crystal  space group  system  functional  remark  result
Rh$_3$CuZn$_2$  Cmmm, no. 65  -  r²SCAN  -  formation energy -0.23 eV/atom
HfGe  -  (001) thin film, about 10 Å thick, with Ni for the outermost Ge  r²SCAN  -  density of states within about 0.2 eV of the Fermi level 0.691 states/eV per atom
ZrMoN$_2$  P$\bar{6}$m2, no. 187  point defect Mo$_\text{i}^{0}$, 32-atom cell, from the pure elements  HSE06  doubtful: it includes the strain energy of another functional's geometry  formation energy 3.80 eV
HfTa5W6  Immm  -  r²SCAN+SOC  doubtful: it includes the strain energy of another functional's geometry  formation energy -0.03 eV/atom